Q: What does optB88-vdW//rev-vdW-DF2 give for c-C(CH$_{3}$)(Si)CHCHCHCH adsorbed on HfSi(210) with Si termination (cell axes b < c < a) (remark: the same calculation in rev-vdW-DF2 missed its lab check; some starts fell apart, so it may be short-lived)?
A: The formation energy (against CH4(g), SiH4(g) and H2(g)) is 5.79 eV.

Q: What does G0W0@ωB97X-D3(BJ)//ωB97X-D3(BJ) give for gaseous InCpCl2 (name: dichloro(cyclopentadienyl)indium) (remark: not checked against measurements)?
A: The binding energy of occupied level 14 (counted from the highest, with levels of like energy grouped) is 25.5 eV, the binding energy of occupied level 15 (counted from the highest, with levels of like energy grouped) is 25.5 eV, the binding energy of occupied level 16 (counted from the highest, with levels of like energy grouped) is 25.9 eV and the binding energy of occupied level 17 (counted from the highest, with levels of like energy grouped) is 27.4 eV.

Task: estimate the harmonic transition-state theory on r2SCAN+rVV10//rev-vdW-DF2 result for the reaction Al(CH3CH(CH2)CH3)2F* → Al(CH3CH(CH2)CH3)F* + CH3CH(CH2)CH3* on Al-terminated NiAl(100) (remark: the same calculation in rev-vdW-DF2 missed its lab check on barriers; the barrier may be far too high, as the top wasn't joined to the reactant; no saddle, as the path falls straight to the products).
Answer: log10 of the forward rate constant in s⁻¹ (200 °C) 9.5, log10 of the forward rate constant in s⁻¹ (300 °C) 10.0, log10 of the forward rate constant in s⁻¹ (400 °C) 10.3, log10 of the backward rate constant in s⁻¹ (300 °C, per site at unit coverages) 6.1 and log10 of the reaction probability per collision from the gas (300 °C) 0.0

Task: estimate the transition-state theory on r2SCAN+rVV10 result for the reaction Al-O + H2O → Al-OH + H-O of one molecule with one Al-O bond in amorphous LaAlO3 (at one 1.78 Å bond picked as typical, with the attacked Al bonded to 4 O, and the leaving O to 2 Al and 1 La at angles of 114° and 122° to the bond) (remark: not checked against measurements; a learned potential made the glass; other bonds change too; may be several orders of magnitude too high; the search is unsure in glasses with a metal; includes the molecule's move from another atom, where it may react more easily; no tunnelling or back reaction).
Answer: log10 of the rate constant in s⁻¹ (once the molecule is beside the bond, 25 °C) -12.0